DFT results

Formula; Functional; Shortest bond from adsorbate Zn to surface Rh [Å]; Zn-Cl bond length within the adsorbate [Å]
ZnCl adsorbed on Rh(111); rev-vdW-DF2; 2.60; 2.12